DFT results

GGA-PBEsol run on MgCu₃ [R3̄m], (112̄0) surface, film 5.4 angstroms in thickness finished: electron work function = 3.83 eV
MACE-MPA-0 (machine-learned potential) run on CdZn₂O₃ [R3] finished: E_form = -1.40 eV atom⁻¹
GGA-PBE run on HgZn4Te5 [R3m], Al substituting for Zn (site 4 of 4), 25% Al finished: theoretical gap between the highest occupied and lowest unoccupied levels = 0.000 eV
SevenNet-0 (machine-learned potential) run on Fe2CoPd [P4/mmm], (110) surface, 3.9 Å film finished: specific surface energy = 1.43 J/m2